Simulation summary

SiI2N(C(CH3)(NCH3))(CH3) adsorbed on Si-terminated NiSi2(111) was studied in rev-vdW-DF2, where its longest Si-I bond length in the adsorbate equals 2.77 Å.